Computed values

1. monoclinic VZr2Hf2S10 [C2/m], neutral hafnium-on-zirconium antisite defect, 30-atom supercell, referenced to the pure elements: r2SCAN+D3(BJ) (remark: doubtful: the cells may differ in a second way, such as a distortion that only some of them made, so their differences needn't come from the stated change) defect formation energy 0.03 eV
2. orthorhombic IrRu7Si8 [Fmmm], neutral iridium-on-silicon antisite defect (next to 8 Ru), 32-atom supercell, referenced to the pure elements: r2SCAN+SOC (remark: doubtful: it includes the strain energy of another functional's geometry) defect formation energy 2.63 eV
3. monoclinic Al2In3P4Sb [Cm], neutral aluminum vacancy (next to 1 P and 3 Sb), 30-atom supercell, referenced to the pure elements: r2SCAN+rVV10 defect formation energy 2.81 eV
4. tetragonal Rh5IrS8 [I-4m2], neutral rhodium-on-sulfur antisite defect (next to 1 Ir and 3 Rh), 28-atom supercell, referenced to the pure elements: DFT (PBEsol) (remark: doubtful) defect formation energy 3.47 eV
5. pyrite-type PtP2 [Pa-3], neutral H interstitial, 24-atom cell, P-rich: DFT (PBEsol) defect formation energy 1.96 eV
6. tetragonal InSc2Y3N6 [P4mm], neutral yttrium-on-indium antisite defect, 48-atom supercell, referenced to the pure elements: HSE06 hybrid DFT (remark: doubtful: it includes the strain energy of another functional's geometry) defect formation energy -4.28 eV
7. orthorhombic Sn4Cu11Ni [Pmm2], neutral tin-on-copper antisite defect (site 2 of 6), 32-atom supercell, referenced to the pure elements: AM05 (remark: doubtful: it includes the strain energy of another functional's geometry) defect formation energy 1.21 eV
8. YScO3 [R3], neutral O vacancy (site 2 of 2), 30-atom cell, from the pure elements: r2SCAN meta-GGA defect formation energy 6.99 eV
9. monoclinic NiCs2P2S6 [P2_1/c], neutral sulfur-on-phosphorus antisite defect, 44-atom supercell, referenced to the pure elements: DFT (PBEsol) defect formation energy 2.42 eV
10. tetragonal Zn2SrGeSi [I4mm], neutral germanium-on-silicon antisite defect, 25-atom supercell, referenced to the pure elements: r2SCAN meta-GGA defect formation energy -0.15 eV
11. monoclinic AlGaInAs3 [C2], neutral gallium-on-arsenic antisite defect (next to 2 Al, 1 Ga and 1 In), 36-atom supercell, referenced to the pure elements: r2SCAN meta-GGA defect formation energy 2.66 eV
12. rhombohedral HgSrO2 [R-3m], neutral mercury vacancy, 28-atom supercell, referenced to the pure elements: PBEsol+D3(BJ) (remark: doubtful: it includes the strain energy of another functional's geometry) defect formation energy 4.22 eV
13. monoclinic W3V2N5 [Cm], neutral nitrogen vacancy (site 4 of 5), 30-atom supercell, referenced to the pure elements: DFT (PBEsol) defect formation energy 1.36 eV
14. triclinic TiZnO3 [P-1], neutral oxygen vacancy (2-fold site), 30-atom supercell, referenced to the pure elements: HSE06 hybrid DFT (remark: doubtful: a label or description may not fit the structure that was computed) defect formation energy 4.71 eV
15. Ba2MgSeO6 [Fm-3m], neutral Mg vacancy, 40-atom cell, from the pure elements: BLYP (remark: doubtful: it includes the strain energy of another functional's geometry) defect formation energy 6.52 eV
16. monoclinic SnZnSc2N4 [Pm], neutral tin-on-scandium antisite defect (site 2 of 2), 32-atom supercell, referenced to the pure elements: DFT (PBEsol) defect formation energy 4.22 eV
17. Sn4As3S [Cmmm], neutral B interstitial, 32-atom cell, from the pure elements: HSE06 hybrid DFT (remark: doubtful: it includes the strain energy of another functional's geometry) defect formation energy 1.42 eV
18. monoclinic Ta2AlLaO8 [Cm], neutral aluminum vacancy, 48-atom supercell, referenced to the pure elements: r2SCAN meta-GGA defect formation energy 9.87 eV
19. monoclinic HgCd4S4Se [Cm], neutral sulfur vacancy (site 2 of 4), 30-atom supercell, referenced to the pure elements: HSE06 hybrid DFT defect formation energy 3.08 eV
20. Ti4WAl2C3 [R3m], neutral Ti vacancy (site 4 of 4), 40-atom cell, from the pure elements: HSE06 hybrid DFT (remark: doubtful: it includes the strain energy of another functional's geometry) defect formation energy 5.72 eV
21. tetragonal Al4AuPt3Y2 [P-4m2], neutral gold self-interstitial, 30-atom supercell, referenced to the pure elements: HSE06 hybrid DFT (remark: doubtful: it includes the strain energy of another functional's geometry) defect formation energy 1.43 eV
22. Ti5Ta2Nb [Fmm2], neutral Ti vacancy (site 1 of 3), 32-atom cell, from the pure elements: r2SCAN+SOC (remark: doubtful: it includes the strain energy of another functional's geometry) defect formation energy 2.38 eV
23. tetragonal Ni8Ca [I4/mmm], neutral nickel vacancy (next to 2 Ca and 10 Ni), Ca-rich environment, 27 atoms per supercell: r2SCAN meta-GGA defect formation energy 0.76 eV
24. orthorhombic AlCaB3O7 [Cmme], neutral boron vacancy (site 1 of 2), 48-atom supercell, referenced to the pure elements: MACE-MPA-0 (machine-learned potential) defect formation energy 10.71 eV